{"formula": "interfacial Cl in the Mo(110)/Ti-TiN(111) coincidence interface (Ti-terminated TiN)", "case": "energetically preferred site, 0.98 nm² of interface per solute atom, 14:13 surface cells matched at 0.8°, mismatch strain of 0.2% and -2.7% taken up by TiN", "xc": "r2SCAN", "remark": "an idealized interface, with no sites tried inside the TiN", "solute-to-nearest-Ti distance for the Cl solute [Å]": 2.43, "solute-to-nearest-Mo distance for the Cl solute [Å]": 2.50, "solute-to-nearest-N distance for the Cl solute [Å]": 3.29, "Bader charge on the Cl solute atom [e]": -0.97, "μ_Hirshfeld(Cl solute) [μ_B]": 0.00, "V_Voronoi of the Cl solute [Å3]": 16.4}
{"formula": "Cl substituting for Si at the coincidence interface of C54 TiSi2(001) with Ru(0001)", "case": "most stable site, one solute atom per 0.79 nm², matched at 1:3 surface cells, rotated by 29.9°, Ru strained by 2% and 1.4%, with a the shortest axis and c the longest", "xc": "r2SCAN", "remark": "an idealized interface, with no sites tried inside the Ru", "solute-to-nearest-Ti distance for the Cl solute [Å]": 2.45, "solute-to-nearest-Si distance for the Cl solute [Å]": 2.78, "Bader charge on the Cl solute atom [e]": -0.83, "V_Voronoi of the Cl solute [Å3]": 15.1}